Computed values

Sc2SiO5 [Pnnm, no. 58] by DFT-r2SCAN => bulk modulus K 125 GPa
SnNbS2 [P6_3/mmc, no. 194] by DFT-r2SCAN => bulk modulus K 78 GPa
Y2MgNSe2F [P-1, no. 2] by DFT-r2SCAN => bulk modulus K 80 GPa
H4Si2C2OF2 [Imm2, no. 44] by r2SCAN+rVV10 => bulk modulus K 23 GPa
Li4MgZn3N4 [P-43m] by DFT-r2SCAN => bulk modulus K 123 GPa
V9N4 [R-3m, no. 166] by DFT-r2SCAN => bulk modulus K 268 GPa
BiAlTeO6 [P312, no. 149] by DFT-r2SCAN => bulk modulus K 156 GPa
Be2GeSiAs4 [I-4] by DFT-r2SCAN => bulk modulus K 80 GPa
LaMoO4 [C2/c, no. 15] by r2SCAN+U => bulk modulus K 131 GPa
NdThCN [P4/nmm, no. 129] by DFT-r2SCAN => bulk modulus K 141 GPa
K2LiTe [R3m, no. 160] by r2SCAN+rVV10 => bulk modulus K 11 GPa
Pb4La2O7 [C2/m, no. 12] by DFT-r2SCAN => bulk modulus K 28 GPa